DFT results

GGA-PBEsol predicts that the band of the Si-O stretch of OH bonded to Si (mixed with the bend of OH bonded to Si; motion of the slab's own bonds; 5 modes per cell) at the reacting site before the step O-SiMe3* + HfCl4 → O-HfCl3* + SiMe3Cl (earlier: SiMe3(NMe2) binds at O-H and loses NMe2 as HNMe2) on (101)-oriented alpha-cristobalite SiO2 with 4.9 Q3 Si-OH surface sites per nm² (simulation cell of 1.6 nm²) (remark: such values missed their lab check in r2SCAN+rVV10) has an intensity-weighted average harmonic wavenumber of 903 cm^-1.